DFT results

Compound; Symmetry; Case; Functional; Remark; Result
reaction Al(acac)Cl* → Al(acac)* + Cl* on Al/Cu-terminated θ-CuAl2(101); -; acac: acetylacetonate; harmonic transition-state theory on RPBE//rev-vdW-DF2; -; "log10 k_fwd (s⁻¹) at 200 °C 9.1; log10 k_fwd (s⁻¹) at 300 °C 10.0; log10 k_fwd (s⁻¹) at 400 °C 10.7"
Co_4 on bare Si(100)-p(2×2) featuring buckled surface dimers, no passivation; -; unreacted with the surface; DFT (PBEsol); "the same calculation in r2SCAN+rVV10 missed its lab check; an atom lies within the surface; may include a change of the surface itself; the two forms lie at unlike depths, so it's no preference of shape; rests on an intact structure that is metastable against reacting with the surface; its magnetic state differs between methods; the flat form isn't level"; energy difference between heaped or upright and flat-lying structures (former minus latter) 3.07 eV
alpha-Ge; -; interstitial cobalt atom, charge +1, 2 unpaired electrons, no free-carrier scattering, 1e20 defects/cm³; HSE06 (partly with r2SCAN force constants) + T-matrix and Boltzmann transport; "the same calculation in r2SCAN missed its lab check on dopants that give free carriers; leaves out scattering by the defect's spin or reorientation"; "mean phonon scattering rate at 0.5 THz due solely to defect-induced IFC changes 0.0012 ns⁻¹; mean phonon scattering rate at 1 THz due solely to defect-induced IFC changes 0.020 ns⁻¹; mean phonon scattering rate at 1.5 THz due solely to defect-induced IFC changes 0.21 ns⁻¹; mean phonon scattering rate at 2 THz due solely to defect-induced IFC changes 6.3 ns⁻¹; mean phonon scattering rate at 3 THz due solely to defect-induced IFC changes 16 ns⁻¹; mean phonon scattering rate at 4 THz due solely to defect-induced IFC changes 23 ns⁻¹"
β-Si3N4; P63/m; complex of hafnium incorporated on the silicon sublattice and a vacancy on the nitrogen sublattice, on the N site with 3 Si neighbours at a mean 1.73 Å, net spin 1 μB at charge +2 and 0 μB at charge +1; DD-r2SCAN; "one charge is never the lowest (negative U); one vibration describes it poorly; from an extrapolated curve; such barriers missed their lab check, and real ones can be far lower"; Marcus barrier for hole capture in charge state +1 0.10 eV
sphalerite-type CdTe; -; lead incorporated on the cadmium sublattice, charge +2, atom: Cd with 4 Te at 2.81 to 2.93 Å, 4.7 Å from the defect; HSE06 ΔSCF on r2SCAN geometries; such values missed their lab check, which had only other elements; Cd 3d core-electron binding energy shift (ΔCEBE) relative to the pristine lattice 0.57 eV
rearranged form of fluorinated α-Al2O3(1-102), with terminal F and bridging F, after replacing 2.5 O per nm² by 2 F each; -; removal of one surface atom as AlF3(g), 1.22 nm² cell; rev-vdW-DF2//r2SCAN+rVV10; "not checked against measurements; a rebuilt layer, which a real surface needn't reach; an upper bound"; removal energy at the easiest site found, with any ligands taken from the surface 3.17 eV
amorphous phase of In-Ga-Zn-O with 2:1:2 cation stoichiometry; -; "In atom (bonded to 5 O and 1 H; to 6 O without the defect; 1.97 Å from the defect) at an O vacancy holding one H (charge +1; as H on metal; the missing O was bonded to 2 In and 1 Zn; nearest metals In at 2.0 Å, Zn at 2.1 Å, In at 2.1 Å, Zn at 2.9 Å and Ga at 3.6 Å)"; HSE06 on r2SCAN geometries; "such values missed their lab check, which had only other elements; a learned potential made the glass"; ¹¹⁵In NQCC (C_Q) -43 MHz
amorphous InGaZnO4 surface carrying 6.9 × 10¹⁴ OH/cm²; -; "band of the bend of OH bonded to Ga and In (mixed with the bend of OH bonded to two Zn; the 3rd highest in wavenumber of 3 such; 2 modes per cell) at the reacting site before the step O-H* + O-SiH2(NEt2)* → (O)2SiH2* + HNEt2 (earlier: SiH2(NEt2)2 binds at O-H and loses NEt2 as HNEt2), 1.2 nm² cell"; DFT (PBEsol); "such values missed their lab check in r2SCAN+rVV10; one small patch, and a learned potential made the glass"; intensity-weighted average harmonic wavenumber 787 cm⁻¹
In on P's site near the interface of pseudomorphic In0.5Ga0.5As on InP(001); -; 8.1 Å into the InP from interface 1, at a site bonded to 4 In; TASK; "one site in one model; shallow levels aren't counted"; "q(EF = E_VBM), In0.5Ga0.5As 1 e; thermodynamically stable charge state at EF = E_CBM in In0.5Ga0.5As -1 e"
wurtzite GaN; -; complex of beryllium incorporated on the gallium sublattice and silicon incorporated on the gallium sublattice, charge 0, Cs symmetry, local vibrational mode: the 6th highest of 9, in a phonon gap; r2SCAN meta-GGA; its lab check passed, but had no case like this; vibrational frequency in the harmonic approximation 473 cm⁻¹
the gas-phase protolysis SiI3OCH3 + HI → SiI4 + CH3OH; -; -; transition-state theory with Eckart tunneling on PW6B95-D3(BJ)//ωB97X-D3(BJ); the same calculation in ωB97M-V missed its lab check on rates; "log₁₀ of the rate coefficient in cm³ molecule⁻¹ s⁻¹ at 100 °C in the high-pressure limit -28.0; log₁₀ of the rate coefficient in cm³ molecule⁻¹ s⁻¹ at 200 °C in the high-pressure limit -25.1; log₁₀ of the rate coefficient in cm³ molecule⁻¹ s⁻¹ at 300 °C in the high-pressure limit -23.2; log₁₀ of the rate coefficient in cm³ molecule⁻¹ s⁻¹ at 400 °C in the high-pressure limit -21.9"
rhombohedral AlF3; -; bismuth incorporated on the aluminum sublattice; r2SCAN with HSE06 band edges; "spin-orbit coupling matters here, and is left out; an unsure finite-size correction; a charge may not be stable; the host's gap may be too narrow"; "transition level ε(-/2-) measured from the VBM 9.41 eV; transition level ε(-/2-) measured down from the CBM 1.11 eV"
ordered Ga0.25Al0.75P; P-43m; beryllium incorporated on the aluminum sublattice, an ordered alloy, in the growth that favours it most, with chemical potentials relative to the elements of -0.23 eV for Be and -1.01 eV for Al; r2SCAN with HSE06 band edges; not checked against measurements; "defect formation energy at the valence band maximum (q = +1) 1.58 eV; defect formation energy at the valence band maximum (q = -1) 1.46 eV; E_form (EF at midgap) 0.31 eV"
GaMe3 adsorbed on bare GaP(110); -; coverage 0.80 per nm², reacted: split into GaC2H6 (on P) and CH3 (on Ga), 1 Ga-C bond opened; HSE06-D3//r2SCAN+rVV10; "the same calculation in r2SCAN+rVV10 missed its lab check; other products may be lower"; adsorption energy of the reacted state relative to the gas-phase molecule (negative if exothermic) -1.79 eV
zinc-blende ZnSe; F-43m; F on Se's site, charge +1, F relaxed off the site, no free-carrier scattering; HSE06 (partly with r2SCAN force constants) + T-matrix and Boltzmann transport; "the same calculation in r2SCAN missed its lab check on dopants that give free carriers; the defect's scattering is probably a little low"; "lattice thermal conductivity at 300 K for a defect concentration of 1 × 10¹⁷ cm⁻³ 17.5 W/m·K; lattice component of the thermal conductivity at 300 K with 1 × 10¹⁸ defects per cm³ 17.2 W/m·K; 300 K lattice thermal conductivity at a defect density of 1E19 cm-3 15.2 W/m·K; κL at 300 K with 1 × 10²⁰ defects/cm³ 8.89 W/m·K; lattice thermal conductivity at 300 K for a defect concentration of 1 × 10²¹ cm⁻³ 3.45 W/m·K"
zinc-blende GaAs; -; complex of nitrogen incorporated on the arsenic sublattice and silicon incorporated on the gallium sublattice, charge -1, Cs symmetry; PBEsol at r2SCAN's lattice; -; Si–N bond length at the defect (64-site supercell, single k-point) 1.736 angstrom
wurtzite AlN; P63mc; Ca on Al's site next to a vacancy of N, net spin 1 μB at charge +1 and 0 μB at charge 0; r2SCAN meta-GGA; "from an extrapolated curve; such barriers missed their lab check, and real ones can be far lower"; classical hole capture barrier at charge 0 from the configuration coordinate diagram 0.01 eV
(101)-oriented alpha-cristobalite SiO2 with a silanol number of 4.9 OH/nm2 (all single silanols); -; "reaction O-SiHMe2* + NH3 → O-SiMe2(NH2)* + H2 (co-reactant's ligand exchange; following O-H* + SiH2Me2 → O-SiHMe2* + H2; the grafted Si is bonded to one O of the surface), 1.63 nm² cell"; r2SCAN+rVV10; not checked against measurements; "reactant Ead (negative for exothermic adsorption) -0.77 eV; E(separated products) − E(separated reactants) -0.94 eV; energy change on going from infinitely separated reactants to surface-bound products, before any desorb -1.01 eV; E_des of the gas-phase product 0.06 eV"
the reaction Pt(CH2CHCH2)2* → Pt(CH2CHCH2)(CH2CHCH)* + H* on Pt(111); -; -; RPBE//rev-vdW-DF2; -; "activation energy (Ea) relative to the adsorbed reactant state 0.95 eV; saddle-point energy with respect to the gaseous reactant -0.26 eV"
the transition state of the gas-phase protolysis Al(CH3CH(CH3)O)(CH3)2 + CH3CH2OH → Al(CH3CH2O)(CH3)2 + CH3CH(CH3)OH; -; singlet path; ωB97X-D3(BJ); -; "H-O distance (forming bond) 1.23 angstrom; MBO of the forming H–O bond 0.45"
an extra Ni atom in amorphous Ta3N5; -; charge +2, mean over cells; r2SCAN meta-GGA; a learned potential made the glass; "q_Bader(Ni) at the starting point of migration 1.00 e; total magnetic moment in the initial state of migration 1 μB; first-neighbor distance of Ni at the starting point of the migration path 1.96 angstrom; strain energy of the amorphous host at the initial state of the hop 1.69 eV"
surface reaction CH3CH(CH3)OH_ads → CH3CH(CH2)OH_ads + H_ads on Ir(111) with 7.8 × 10¹⁴ cm⁻² of preadsorbed CO; -; 1.03 nm² cell; harmonic transition-state theory on RPBE//rev-vdW-DF2; "the layer rearranges into a higher form than its reference, and a lower one may exist; may be too fast, as any rise to the separated fragments isn't counted; the reactant is unbound in this method, so this means little"; "log10 k_fwd (s⁻¹) at 200 °C -1.4; log10 k_fwd (s⁻¹) at 300 °C 1.0; log10 k_fwd (s⁻¹) at 400 °C 2.7"
W substituting for Si at the coincidence interface of tetragonal WSi2(110) with Ta-terminated WC-type TaN(0001); -; one antisite atom per 0.71 nm², matched at 4:9 surface cells, rotated by 0.2°, TaN strained by 3.1% and 2.3%; r2SCAN meta-GGA; "not checked against measurements; an idealized interface, with no sites tried inside the TaN; the host has moments that may be an artifact; the conductor would break within itself first"; free-surface segregation energy from a substitutional site in bulk WSi2 (negative if bound) (antisite atom on the TaN fracture surface) -1.20 eV
As2Se3 in non-crystalline form; -; reaction As-Se + HF → As-F + H-Se of one molecule with one As-Se bond, lowest found in a search over such bonds; rev-vdW-DF2 on r2SCAN+rVV10 geometries; "the same calculation in r2SCAN+rVV10 missed its lab check on reaction energies; a learned potential made the glass"; overall reaction energy from the free gas molecule and guest-free glass to the product (negative if downhill) 0.03 eV
the transition state of the gas-phase ligand exchange WO2(CH3)Cl + Al(CH3)3 → WO2(CH3)2 + Al(CH3)2Cl; -; singlet path; ωB97X-D3(BJ); -; "breaking W–Cl bond length 2.33 angstrom; order of the breaking tungsten-chlorine bond from Mayer analysis 1.02; breaking Al–C bond length 2.78 angstrom; order of the breaking aluminum-carbon bond from Mayer analysis 0.14; W-C distance (forming bond) 2.22 angstrom; MBO of the forming W–C bond 0.95"
loss of one H atom from adsorbed CH3CH(CH3)NH2 to the Co/Si-terminated CoSi2(110) surface, leaving CH3CH(CH3)NH* and H*; -; -; harmonic transition-state theory on RPBE//rev-vdW-DF2; -; "log10 k_fwd (s⁻¹) at 200 °C 3.3; log10 k_fwd (s⁻¹) at 300 °C 4.9; log10 k_fwd (s⁻¹) at 400 °C 6.1; log10(k_rev/s⁻¹) at 300 °C, per site at unit coverages 3.2; log10 of the reaction probability per gas-surface collision at 300 °C -8.0"
monoclinic ZrO2; -; platinum incorporated on the zirconium sublattice, charge -1, spin 1/2, about C1 symmetry, nucleus: Zr with 7 O at 1.99 to 2.32 Å, 3.97 Å from the atom with the most spin; HSE06 hybrid DFT; "not checked against measurements; this charge is never the stable one"; "⁹¹Zr quadrupole coupling constant CQ -31.9 MHz; asymmetry parameter η 0.48"
transition state of the gas-phase ligand exchange Ni(CH2CHCH2)Cp + GeH4 → NiHCp + GeH3CH2CHCH2; -; triplet path; ωB97X-D3(BJ); -; "breaking Ni–C bond length 2.13 angstrom; order of the breaking nickel-carbon bond from Mayer analysis 1.05; breaking Ge–H bond length 2.03 angstrom; order of the breaking germanium-hydrogen bond from Mayer analysis 0.27; Ni-H distance (forming bond) 1.58 angstrom; MBO of the forming Ni–H bond 0.66"
amorphous Ru37Ta37N26 with one Ta atom replaced by Nb; -; mean over sites; r2SCAN meta-GGA; "not checked against measurements; a learned potential made the glass; only 2 sites gave a value"; E_f of the substitutional defect relative to bulk Nb and bulk Ta 0.05 eV
amorphous phase of In-Ga-Zn-O with 1:3:6 cation stoichiometry; -; "O atom (bonded to 1 Ga and 2 Zn; 3.81 Å from the defect) at an O vacancy holding one H (charge +1; as H on metal; the missing O was bonded to 2 Ga and 2 Zn; nearest metals Zn at 1.8 Å, Ga at 1.9 Å, Ga at 2.4 Å, Zn at 2.4 Å and Ga at 3.5 Å)"; r2SCAN meta-GGA; "such values missed their lab check; a learned potential made the glass"; "¹⁷O NMR quadrupolar coupling parameter C_Q 4.51 MHz; electric field gradient asymmetry parameter 0.81"
a bilayer of HfSSe (S-Hf-Se from the bottom) on HfSSe (Se-Hf-S from the bottom) with its upper layer shifted 1/6 of the cell's long diagonal from AcB BcA stacking; -; sites lettered from the bottom, anions in capitals, AcB CaB is at 1/3; r2SCAN+rVV10; not checked against measurements; "energy relative to AcB CaB stacking 38.30 meV per unit cell; vdW gap d_vdW (atomic plane to atomic plane) 3.374 angstrom; electrostatic potential difference (vacuum above minus vacuum below) -5.0 mV"
a parallel bilayer of CdCl2 on HfSe2 in AbC AbC stacking; -; sites lettered from the bottom, anions in capitals, strained to a common lattice; r2SCAN+rVV10; not checked against measurements; "vdW gap d_vdW (atomic plane to atomic plane) 3.093 angstrom; electrostatic potential difference (vacuum above minus vacuum below) 61.6 mV; interlayer shear mode (SM) frequency for rigid layers 15.0 cm⁻¹; LB mode frequency (rigid-layer approximation) 29.1 cm⁻¹; electron transfer from the bottom layer to the top layer -1.40 ×10¹² cm⁻²"